{"formula": "clean (001)-oriented C54 TiSi2 surface", "case": "surface Ti atom (bonded to 8 Si, and to F of the adsorbate; 0.2 Å above the adsorbate-free surface's top heavy atom) beside reacted octafluorocyclobutane (split into F (on Ti), C4F5 (on Ti) and 2 × F (on Si and Ti)), surface coverage 0.64 nm⁻²", "xc": "PBEsol ΔSCF on r2SCAN+rVV10 geometries", "remark": "its lab check passed, but had no case like this; the thin slab distorts; the surface is metastable, as it has a lower form; its calibration, in a metal, may not carry over; other products may be lower", "core-level Ti 2p3/2 binding energy (from the Fermi level, calibrated to one measured line) [eV]": 454.37}
{"formula": "bare TiN(100)", "case": "surface Ti atom (bonded to 5 N, and to O of the adsorbate; 0.1 Å above the adsorbate-free surface's top heavy atom; one of 2 alike) beside intact adsorbed O3, coverage 0.86 per nm²", "xc": "PBEsol ΔSCF on r2SCAN+rVV10 geometries", "remark": "its lab check passed, but had no case like this; its calibration, in a metal, may not carry over; at best metastable, as a reacted form is lower", "core-level Ti 2p3/2 binding energy (from the Fermi level, calibrated to one measured line) [eV]": 455.14}